DFT results

Task: estimate the r²SCAN+rVV10 result for a Pbcn GeO$_{2}$ (001) slab model (α-PbO$_{2}$ prototype, 6 cation layers, no substrate) (orientation referred to a 4.3 Å × 5.3 Å × 4.8 Å cell, 2×1 periodic cell, after adsorption of 5 H$_{2}$O per 46 Å² on each face) (remark: not checked against measurements).
Answer: surface stress along the 8.61 Å cell edge (tensile positive) -3.08 N/m, in-plane surface stress normal to the 8.61 Å lattice vector (positive = tensile) -2.42 N/m and surface shear stress magnitude along the 8.61 Å cell vector 0.01 N/m